DFT results

| Crystal | Space group | Case | Method | Remark | VBM depth below vacuum [eV] | expt. |
|---|---|---|---|---|---|---|
| strontianite (strontium carbonate) | - | (001) face, 12.6-Å-thick slab | PBEsol | - | 4.49 | - |
| Ge₇Si(110) | C2/m, monoclinic | H-terminated 13.0 Å slab | r2SCAN | - | 4.57 | - |
| alpha-rhodium sesquioxide(0001) | - | 7.0-Å-thick slab | HSE06 | doubtful: the step to a band edge, which was taken from another method's bands, may not hold here | 5.98 | - |
| WMoS2Se2 | Cm | sheet, 2 layers | PBE+D3(BJ) | doubtful | 5.06 | - |
| InGaSSe | R3m, rhombohedral | two-dimensional structure, thickness of 2 layers | optB86b-vdW | doubtful | 5.46 | - |
| geikielite (magnesium metatitanate) | R-3, rhombohedral | (0001) face, 18.5-Å-thick slab | HSE03 | - | 6.87 | - |
| MgO | Fm-3m | (001) surface, 4.2 Å film | HSE06@PBE | - | 6.51 | MgO (Fm-3m): ionisation energy 6.7 eV (MIES) |
| SiO₂ (silicon dioxide) | - | film, in (001) orientation,, thickness t ≈ 8 Å | PBE | - | 6.81 | - |